Simulation summary

transition-state theory on rev-vdW-DF2//r2SCAN+rVV10 gives butanal adsorbed on bare C54-TiSi2(001) (1.57 nm² cell, gas at 10 Pa) (remark: not checked against measurements; the adsorbed molecule has a nearly broken bond; the slab has a lower form) a log10(equilibrium coverage) of the molecularly adsorbed species at 250 °C, as a fraction of sites and with reactions neglected of 0.0.
r2SCAN+rVV10 predicts that polar orthorhombic (Pca21) Hf₀.₅Zr₀.₅O₂ with In on 12.5% of the cation sites and compensating vacancies on 3.12% of the O sites (unstressed, disorder represented by a single Hf₁₄Zr₁₄In₄O₆₂ quasirandom cell) has an average clamped static dielectric constant of 26.6, a clamped static relative permittivity along a (long axis) of 19.8, a constant-strain static dielectric constant, b-axis component of 24.9 and a static dielectric tensor component ε33 at fixed strain, with 3 along the polar axis c of 35.0.
r2SCAN molecular dynamics gives one impact of a neutral 50 eV Ne atom on bare monoclinic HfO2(-111) (incident along the normal, aimed at a point 0.1 Å from the highest Hf atom, on a line that passes 1.69 Å from O at the top and 0.10 Å from Hf 0.9 Å below the top, slab at 0 K) (remark: not checked against measurements; the pseudopotentials make the closest collision's repulsion too high; one trajectory, not a mean) an outgoing kinetic energy of the scattered neon projectile of 32.31 eV, a fraction of incident energy retained by the reflected Ne of 64.6 %, an angle of reflection θr of Ne relative to the normal of 11 deg and a deflection angle of the reflected Ne from its incoming direction of 169 deg.
rev-vdW-DF2 predicts that a 6-layer stack of BN in Ab Bc Ca Ab Bc Ca stacking (sites lettered from the bottom, anions in capitals) (remark: not checked against measurements) has an average electrostatic potential at the atoms of layer 2 relative to those of layer 1 (layers numbered from the bottom) of 163.0 mV, an average electrostatic potential at the atoms of layer 3 relative to those of layer 2 (layers numbered from the bottom) of 143.3 mV, an average electrostatic potential at the atoms of layer 4 relative to those of layer 3 (layers numbered from the bottom) of 141.8 mV, an average electrostatic potential at the atoms of layer 5 relative to those of layer 4 (layers numbered from the bottom) of 140.0 mV and an average electrostatic potential at the atoms of layer 6 relative to those of layer 5 (layers numbered from the bottom) of 107.9 mV.
B3LYP-D4/C-PCM predicts that the third transition state in the aqueous cleavage of the Si-C bond of SiF3-CH3 (a cluster model of a low-k organosilicate) by HF (6 further explicit waters, etchant at 1 mol/L, associative path; at this point: Si-C breaks and H transfer) has a length of the Si–C bond to the leaving group of 2.203 Å and a magnitude of the unstable-mode frequency of 1364 1/cm.
RPBE at r2SCAN's lattice gives C on O's site next to Mg on Zr's site in monoclinic ZrO2 (P21/c) (charge +2, at a 3-fold site of O, C1 symmetry, local vibrational mode: the 3rd highest of 3) (remark: its lab check passed, but had no case like this; may lie within the host's longitudinal optical band) a harmonic vibrational frequency of 798 1/cm.
DFT-LDA gives Pca2₁ ZrO₂ with Y on 6.25% and Ta on 6.25% of the cation sites (zero pressure, single Zr₂₈Y₂Ta₂O₆₄ SQS realization, uniform (no nucleation or domain walls) switching via Pbcm with through-plane O displacement past the cations) (remark: the same calculation in r2SCAN+rVV10 missed its lab check; real films switch at far lower fields) a forward-switching intrinsic Ec, from the steepest gradient of the energy–polarization path of 14.6 MV/cm and a backward intrinsic coercive field (maximum-slope estimate from the switching path) of 14.9 MV/cm.
r2SCAN with HSE06 band edges gives an interstitial hydrogen atom in ordered Ge₀.₂₅Si₀.₇₅ (P4̄m2, No. 115) (ordered structure, atoms exchanged with the bulk elements) (remark: a lower state may be missing; not checked against measurements) a defect formation energy at mid-gap of 1.36 eV and a ground-state defect charge for EF − EV = Eg/2 of 1 e.
RPBE + defect scattering theory predicts that gallium on the cobalt site in cobalt monosilicide (P2₁3, No. 198) (remark: not checked against measurements; only the initial slope, as a whole at.% may add far less; may not be converged with the cell's size) has a Δρ0/c in the dilute limit of 1240 μΩ cm per at.%.
r2SCAN-D4//ωB97X-D3(BJ) gives the gas-phase dissociative electron attachment e⁻ + Si(NsBu2) → Si + NsBu2⁻ (remark: not checked against measurements) a minimum energy thermochemically required for the reaction at 0 K of 2.91 eV.
HSE06-D3//r2SCAN+rVV10 predicts that adsorbed H₂S on Si(111):Cl with every surface Si site bearing one Cl (molecular adsorption, coverage 0.87 nm⁻²) (remark: not checked against measurements) has a binding energy to the surface (negative if bound) of -0.17 eV.
transition-state theory with Eckart tunneling on PBE0-D3(BJ)//ωB97X-D3(BJ) gives the gas-phase reaction HfCl4 + Si(NH2)4 → Hf(NH2)Cl3 + SiCl(NH2)3 (second reactant: a molecular model of an amino group; surface modeled: silicon nitride) (remark: not checked against measurements; the pair has a much lower bound form, so the molecule may stay on the site instead; another of the model's groups binds in the highest saddle, which may lie too low; overstated, as the saddle lies below the reactants; the pair may be trapped as a complex) a log10 k at 100 °C (high-pressure limit, k in cm³ molecule⁻¹ s⁻¹) of -12.5, a log10 k at 200 °C (high-pressure limit, k in cm³ molecule⁻¹ s⁻¹) of -13.3, a log10 k at 300 °C (high-pressure limit, k in cm³ molecule⁻¹ s⁻¹) of -13.8 and a log10 k at 400 °C (high-pressure limit, k in cm³ molecule⁻¹ s⁻¹) of -14.1.
HSE06-D3(BJ)//r2SCAN+rVV10 gives the reaction [C4H9S]* + MoO2Cl2 → Cl* + [C4H9S]MoO2Cl at a full inhibitor layer of butanethiol (bound by BuSH + OH* → C4H9S* + H2O; 5.2 per nm²), less one molecule per cell, on a-InGaZnO₄ with a surface OH coverage of 6.9 per nm² (1.16 nm² surface unit cell) (remark: not checked against measurements; one patch of a glass that a learned potential made; the separated products may be too high; the slab has a lower form) a ΔE, separated reactants → separated products of 0.21 eV.
rev-vdW-DF2//r2SCAN+rVV10 gives the reaction O-[C3H9Si]* + TiBr4 → O-TiBr3* + [C3H9Si]Br at a full inhibitor layer of (dimethylamino)trimethylsilane (bound by SiMe3(NMe2) + H* → SiC3H9* + C2H7N; 0.7 per nm²) on SiOCH model surface of methylated a-SiO₂ (2.8 Si-CH₃/nm², 1.4 OH/nm²) (1.45 nm² surface unit cell) (remark: not checked against measurements; one patch of a glass that a learned potential made; the slab may have a lower form) an apparent barrier (transition state vs. separated reactants) of 1.47 eV, an activation barrier from the adsorbed state of 1.93 eV, an energy of the adsorbed products relative to the separated reactants of -0.14 eV and a ΔE, separated reactants → separated products of 0.04 eV.
optB88-vdW//rev-vdW-DF2 gives the surface step CH₃N(CH₃)CH₂CN(CH₃)CH₃* + O* → CH₃N(CH₂)CH₂CN(CH₃)CH₃* + OH* on the (111) face of nickel (remark: the same calculation in rev-vdW-DF2 missed its lab check; close to its periodic image, so may depend on the cell's size) an activation energy Ea (reference: reactants adsorbed separately) of 1.46 eV.
HSE06-D3(BJ)//r2SCAN+rVV10 predicts that the etch step (*Ge)2(*GeCl)GeCl + Cl2(g) → (*Ge)2GeCl2 + *GeCl2 (Cl2 breaking the Ge-Ge dimer bond) on (2×1) Ge(100) with Cl on every dimer atom, one each (surface unit cell of 1.28 nm²) (remark: not checked against measurements) has an adsorption energy before reaction (negative if bound) of -0.20 eV and an energy of the product relative to the separated reactants of -1.60 eV.